Ba$_{2}$BiInO$_{6}$(100) surface (space group No. 225) | r2SCAN meta-GGA | surface energy 1.05 J/m²
Mn2HfSe4 (space group Cmmm) | r2SCAN meta-GGA | net magnetic moment 0.00 μB per atom